γ-InSe (R3m) with N on 2% of the Se sites (3.4×10²⁰ cm⁻³), bulk layered crystal, periodic array of neutral dopants, site beside 3 In (in its layer's lower half, along z), at the undoped r2SCAN+rVV10 lattice, site symmetry 3m, no spin-orbit coupling by LAK on r2SCAN+rVV10 geometries (remark: not checked against measurements; another form is close in energy, and other methods may prefer it; its carriers are neither clearly free nor bound) → magnetic moment per dopant 0.98 μB, magnetic moment on N 0.40 μB, magnetic moment on N's neighbors -0.03 μB